Calculated properties

Y2Ir2Si2C (C2/m) was studied in r2SCAN meta-GGA, where its principal EFG component Vzz at the Y site equals 2.08 ×10²¹ V/m², its quadrupole asymmetry parameter for yttrium equals 0.01, its principal EFG component Vzz at the Si site equals 2.77 ×10²¹ V/m², its quadrupole asymmetry parameter for silicon equals 0.29, its principal EFG component Vzz at the C site equals -3.27 ×10²¹ V/m² and its quadrupole asymmetry parameter for carbon equals 0.24. Within r2SCAN meta-GGA, Zr2CrSi2 (C2/m) (remark: metallic, and in good metals electrons carry most of the heat) is found to have a bulk modulus divided by modulus of rigidity of 1.49, a speed of sound (longitudinal) of 6.81 km s⁻¹, a shear-wave speed cs of 4.05 km s⁻¹, a Debye velocity of 4.48 km s⁻¹, a θD of 518 K and a minimum phonon thermal conductivity of 1.3 W/(m K). Within r2SCAN meta-GGA, K3YbV2O8 (P-3m1) is found to have a density of 3.85 g/cm3. PX-phase PbTiO3 was studied in r2SCAN meta-GGA, where its elastic constant C11 equals 91.0 GPa, its elastic constant C12 equals 30.6 GPa, its elastic constant C13 equals 55.0 GPa, its elastic constant C33 equals 210 GPa, its elastic constant C44 equals 45.9 GPa and its elastic constant C66 equals 42.4 GPa.